Computed values

With r²SCAN, we obtain for SrNi4Zn8 [I4/mmm] a real part of the dielectric function at 633 nm of -2.5 and an ε″(633 nm) of 18.
Calculations on V6Mo5Sn [Immm] with r²SCAN yield a real part of the dielectric function at 633 nm of -1.8 and an ε″(633 nm) of 30.
Calculations on LiTi3S6 [P-3m1] with r²SCAN+rVV10 yield a real part of the dielectric function at 633 nm of 8.5 and an ε″(633 nm) of 15.
Calculations on Ba2Au4Ga3Sn [P-4m2] with r²SCAN yield a real part of the dielectric function at 633 nm of -12 and an ε″(633 nm) of 22.
Calculations on Nb8Ni2PdSb4 [I-42m] with r²SCAN yield a real part of the dielectric function at 633 nm of 4.1 and an ε″(633 nm) of 23.
With r²SCAN, we obtain for Pd5AgZn4 [P4/mmm] a real part of the dielectric function at 633 nm of -7.8 and an ε″(633 nm) of 13.
Calculations on SrCaMgGa [F-43m] with r²SCAN yield a real part of the dielectric function at 633 nm of -6.9 and an ε″(633 nm) of 19.
Calculations on MgZr2Nb [C2/m] with r²SCAN yield a real part of the dielectric function at 633 nm of -7.2 and an ε″(633 nm) of 25.